Ni₄Rh₅ (101) (I4/mmm), 9.9 Å slab / PBEsol+DMFT / highest long-lived on-site d-electron moment in the paramagnetic (PM) phase: 0.400 Bohr magnetons / maximum equal-time d-shell moment: 1.308 Bohr magnetons / m*/m_band: 1.684
Hf2NiP (P21/m) / PBEsol+DMFT / highest long-lived on-site d-electron moment in the paramagnetic (PM) phase: 0.052 Bohr magnetons / maximum equal-time d-shell moment: 1.048 Bohr magnetons / m*/m_band: 1.067
MnPdTe (R3m) / PBEsol+DMFT / highest long-lived on-site d-electron moment in the paramagnetic (PM) phase: 4.179 Bohr magnetons / maximum equal-time d-shell moment: 4.234 Bohr magnetons
BeFeSi (I4mm) / PBEsol+DMFT / highest long-lived on-site d-electron moment in the paramagnetic (PM) phase: 0.064 Bohr magnetons / maximum equal-time d-shell moment: 1.534 Bohr magnetons
CaGe₂Rh₂ (100) (I4/mmm), 6.2 Å slab / PBEsol+DMFT / highest long-lived on-site d-electron moment in the paramagnetic (PM) phase: 0.059 Bohr magnetons / maximum equal-time d-shell moment: 1.158 Bohr magnetons / m*/m_band: 1.061
KMnCl3 (I4/mcm), neutral K vacancy, 30-atom cell / PBEsol+DMFT / highest long-lived on-site d-electron moment in the paramagnetic (PM) phase: 4.828 Bohr magnetons / maximum equal-time d-shell moment: 4.845 Bohr magnetons
Ti3MoRuCo (P4mm), neutral Ru vacancy, 24-atom cell / PBEsol+DMFT / highest long-lived on-site d-electron moment in the paramagnetic (PM) phase: 0.360 Bohr magnetons / maximum equal-time d-shell moment: 1.760 Bohr magnetons
B₂CrW (100) (I4₁md), 4.5 Å slab / PBEsol+DMFT / highest long-lived on-site d-electron moment in the paramagnetic (PM) phase: 1.101 Bohr magnetons / maximum equal-time d-shell moment: 2.297 Bohr magnetons / m*/m_band: 1.752
N₁₆RuSc₁₅ (Im3̄m) / PBEsol+DMFT / highest long-lived on-site d-electron moment in the paramagnetic (PM) phase: 0.705 Bohr magnetons / maximum equal-time d-shell moment: 1.547 Bohr magnetons
S₃SeVW (P3m1), phosphorus-on-sulfur substitution (P(S)) (site 1 of 6), on 1 of 18 sublattice sites / PBEsol+DMFT / highest long-lived on-site d-electron moment in the paramagnetic (PM) phase: 0.548 Bohr magnetons / maximum equal-time d-shell moment: 1.855 Bohr magnetons
CrSe₄SnZn (Imma), lead-on-tin substitution (Pb(Sn)), on 1 of 4 sublattice sites / PBEsol+DMFT / highest long-lived on-site d-electron moment in the paramagnetic (PM) phase: 3.514 Bohr magnetons / maximum equal-time d-shell moment: 3.700 Bohr magnetons
CoFeNiPt (100) (I4̄m2), 3.7 Å slab / PBEsol+DMFT / highest long-lived on-site d-electron moment in the paramagnetic (PM) phase: 2.892 Bohr magnetons / maximum equal-time d-shell moment: 2.983 Bohr magnetons
Ba₃MnO₆Sb₂ (101̄0) (P3̄m1), 5.0 Å slab / PBEsol+DMFT / highest long-lived on-site d-electron moment in the paramagnetic (PM) phase: 3.855 Bohr magnetons / maximum equal-time d-shell moment: 3.959 Bohr magnetons
Al₂Fe₅ (R3̄m) / PBEsol+DMFT / highest long-lived on-site d-electron moment in the paramagnetic (PM) phase: 2.204 Bohr magnetons / maximum equal-time d-shell moment: 2.536 Bohr magnetons
In₅NiY₃ (101̄0) (P6̄2m), 6.4 Å slab / PBEsol+DMFT / highest long-lived on-site d-electron moment in the paramagnetic (PM) phase: 0.066 Bohr magnetons / maximum equal-time d-shell moment: 1.009 Bohr magnetons / m*/m_band: 1.026
Al₂Ni₉Si (P4/mmm) / PBEsol+DMFT / highest long-lived on-site d-electron moment in the paramagnetic (PM) phase: 0.150 Bohr magnetons / maximum equal-time d-shell moment: 1.003 Bohr magnetons / m*/m_band: 1.587
HfNiRh₄Zn₂ (P4/mmm) / PBEsol+DMFT / highest long-lived on-site d-electron moment in the paramagnetic (PM) phase: 0.621 Bohr magnetons / maximum equal-time d-shell moment: 1.155 Bohr magnetons
Nb2Pt2S7Br (P3m1), middle pair / PBEsol+DMFT / highest long-lived on-site d-electron moment in the paramagnetic (PM) phase: 0.201 Bohr magnetons / maximum equal-time d-shell moment: 1.680 Bohr magnetons
Co₁₂Hf₂P₇ (P6̄) / PBEsol+DMFT / highest long-lived on-site d-electron moment in the paramagnetic (PM) phase: 0.431 Bohr magnetons / maximum equal-time d-shell moment: 1.444 Bohr magnetons
Co₂Fe₂Ge, (0001) slab, roughly 12 angstroms thick, using the ordered phase's crystallographic axes, outermost iron atoms replaced by nickel / PBEsol+DMFT / highest long-lived on-site d-electron moment in the paramagnetic (PM) phase: 2.110 Bohr magnetons / maximum equal-time d-shell moment: 2.486 Bohr magnetons
CuS (F4̄3m) / PBEsol+DMFT / highest long-lived on-site d-electron moment in the paramagnetic (PM) phase: 0.030 Bohr magnetons / maximum equal-time d-shell moment: 0.556 Bohr magnetons / m*/m_band: 1.037
CrMg₂S₈Y₃ (R3̄m), phosphorus-on-sulfur substitution (P(S)) (next to 1 Mg and 3 Y), on 1 of 16 sublattice sites / PBEsol+DMFT / highest long-lived on-site d-electron moment in the paramagnetic (PM) phase: 3.236 Bohr magnetons / maximum equal-time d-shell moment: 3.430 Bohr magnetons
NiCu4 (I4/m), (110) surface, 4.0 Å film / PBEsol+DMFT / highest long-lived on-site d-electron moment in the paramagnetic (PM) phase: 0.232 Bohr magnetons / maximum equal-time d-shell moment: 0.955 Bohr magnetons / m*/m_band: 1.416
Nb₅Se₂ (I4/mmm) / PBEsol+DMFT / highest long-lived on-site d-electron moment in the paramagnetic (PM) phase: 0.098 Bohr magnetons / maximum equal-time d-shell moment: 1.731 Bohr magnetons / m*/m_band: 1.110